DFT results

* InP, pair made of cadmium on the indium site and cadmium on the indium site, charge -1, spin 1/2, about C2v symmetry, nucleus: P with 3 In at 2.54 to 2.55 Å and 1 Cd at 2.58 Å, 4.14 Å from the atom with the most spin, mean of 2 alike: DD-PBE0 on HSE06 geometries (remark: probably depends on the cell's size) net spin on the atom (in its Voronoi cell) 0.092 electrons
* monoclinic O₂Zr in No. 14, pair made of hafnium on the zirconium site and carbon on the oxygen site, charge +1, spin 1/2, on the O site with 3 Zr at a mean 2.09 Å, about C1 symmetry, nucleus: Hf with 6 O at 2.08 to 2.27 Å and 1 C at 2.22 Å, part of the defect, 2.22 Å from the atom with the most spin: PBEsol on HSE06 geometries net spin on the atom (in its Voronoi cell) 0.022 electrons
* GaN, pair made of iron on the gallium site and fluorine on the nitrogen site, charge +1, spin 2, about Cs symmetry, nucleus: F with 3 Ga at 2.09 to 2.14 Å, part of the defect, 2.68 Å from the atom with the most spin: PBEsol on HSE06 geometries net spin on the atom (in its Voronoi cell) -0.004 electrons
* monoclinic Ga₂O₃, pair made of a hydrogen interstitial and lithium on the gallium site, charge 0, spin 1/2, on the Ga site with 4 O at a mean 1.84 Å, about C1 symmetry, nucleus: Ga with 4 O at 1.82 to 1.89 Å, 1.89 Å from the atom with the most spin: DD-PBE0 on HSE06 geometries net spin on the atom (in its Voronoi cell) -0.006 electrons
* 4H-CSi, pair made of a fluorine interstitial and vanadium on the silicon site, 4H polytype, charge +1, spin 1/2, on the quasi-cubic site of Si, about C1 symmetry, nucleus: F with 1 C at 1.44 Å and 1 V at 1.85 Å, part of the defect, 1.85 Å from the atom with the most spin: PBEsol on HSE06 geometries net spin on the atom (in its Voronoi cell) 0.020 electrons
* m-HfO₂, pair made of a copper interstitial and barium on the hafnium site, charge 0, spin 1/2, about C1 symmetry, nucleus: Cu with 4 O at 1.90 to 1.93 Å and 2 Hf at 2.55 to 2.56 Å, part of the defect and with the most spin: DD-PBE0 on HSE06 geometries net spin on the atom (in its Voronoi cell) 0.616 electrons
* Si, pair made of sulfur at a substitutional site and platinum at a substitutional site, charge 0, spin 1, about C3v symmetry, nucleus: Si with 4 Si at 2.36 Å, 5.94 Å from the atom with the most spin, mean of 6 alike: HSE06 hybrid DFT (remark: the ground state is unsure; sensitive to the k-mesh) net spin on the atom (in its Voronoi cell) 0.035 electrons, net s spin on the atom (in its PAW sphere) 0.004 electrons, net p spin on the atom (in its PAW sphere) 0.013 electrons, net d spin on the atom (in its PAW sphere) 0.001 electrons
* zircon-type O₄SiZr, pair made of phosphorus on the silicon site and fluorine on the oxygen site, charge -1, spin 1/2, about C1 symmetry, nucleus: Si with 4 O at 1.60 to 1.63 Å, 3.65 Å from the atom with the most spin: DD-PBE0 on HSE06 geometries (remark: this charge is never the stable one) net spin on the atom (in its Voronoi cell) 0.004 electrons